First-principles data

We ran DFT-HSE06 on a P vacancy with added O near the interface of Al2O3 on In-terminated InP(001) (2.0 Å into the InP from interface 1, the upper cation-terminated (001) face of InP against Al2O3) (remark: one site in one model; includes a wider rearrangement of the stack; this method missed its lab check) and found that its (+1/-1) charge transition level above the VBM of InP is 1.06 eV.